| crystal | symmetry | system | theory | remark | result |
|---|---|---|---|---|---|
| 3C-SiC | - | tantalum at an interstitial site (Ta<sub>i</sub>) | DFT-r2SCAN | the spin is unsure; a lower state may be missing | Ta local moment for q = +2 (PAW sphere) 0.24 μB; Ta local moment for q = 0 (PAW sphere) 0.25 μB |
| zinc-blende AlSb | - | tantalum at an interstitial site (Ta<sub>i</sub>) | r²SCAN+rVV10 | the spin is unsure; a lower state may be missing | Ta local moment for q = 0 (PAW sphere) 0.50 μB |
| Al7BN8 | Cm | Ta on B's site, an ordered alloy | DFT-r2SCAN | the spin is unsure | Ta local moment for q = -1 (PAW sphere) 1.49 μB |